## uncovered Ru(0001) compared with hydroxyl-covered monoclinic ZrO2(-111), bridging OH density 4.5 nm⁻², initial uptake of tricarbonyl(trimethylenemethane)ruthenium after the inhibitor aniline (100 Pa; a full layer wherever it stays), at 10 Pa precursor
transition-state theory on optB88-vdW//r2SCAN+rVV10 (no better than guessing on published processes) results
remark: r2SCAN+rVV10 missed its lab check on sticking probabilities; first steps on ideal surfaces, not a film's selectivity; the limits are for a further step that takes 1 s or no time; this approach missed its lab check on selectivity; uptake on Ru(0001) may be too high
lower limit of log10 of the uptake rate on Ru(0001) over that on ZrO2 (150 °C): 13.5
upper limit of log10 of the uptake rate on Ru(0001) over that on ZrO2 (150 °C): 16.3